When the N-Nb pair (N_O–Nb_Hf) in m-HfO₂ (charge -1, spin 1/2, on the O site with 4 Hf at a mean 2.20 Å, about C1 symmetry, nucleus: Nb with 6 O at 2.05 to 2.26 Å and 1 N at 2.12 Å, part of the defect and with the most spin) is calculated with r2SCAN on HSE06 geometries (remark: transition-metal guests' couplings missed their lab check; the orbital term is left out, and may be large; in a test radical the isotropic part was over 25% off the all-electron value), the dipolar ⁹³Nb hyperfine coupling T (A∥ = A_iso + 2T) is -88.9 MHz.
We ran r2SCAN on HSE06 geometries on a Nb-on-Al substitution in α-Al₂O₃ (charge +1, spin 1/2, about C1 symmetry, nucleus: Nb with 6 O at 1.90 to 2.09 Å, part of the defect and with the most spin) (remark: transition-metal guests' couplings missed their lab check; the orbital term is left out, and may be large; in a test radical the isotropic part was over 25% off the all-electron value) and found that its dipolar ⁹³Nb hyperfine coupling T (A∥ = A_iso + 2T) is -103 MHz.